{"compound": "OH-terminated α-cristobalite SiO2(101) (4.9 single silanols/nm²)", "system": "etch step (*CH2)(*O)2SiF + HF(g) + H2O(g) → (*O)2SiF2 + *CH3 + H2O(g) (HF breaking the Si-C back bond, with H2O as the proton's relay; CH2 in place of one of the site's O neighbours), in-plane supercell area: 1.63 nm2", "method": "r2SCAN+rVV10", "Si-F distance at the transition state (a bond that the reaction forms) [Å]": 1.66, "O-H distance at the transition state (a bond that the reaction forms) [Å]": 0.97, "C-H distance at the transition state (a bond that the reaction forms) [Å]": 1.30, "F-H distance at the transition state (a bond that the reaction breaks) [Å]": 2.22, "O-H distance at the transition state (a bond that the reaction breaks) [Å]": 1.37, "Si-C distance at the transition state (a bond that the reaction breaks) [Å]": 2.01}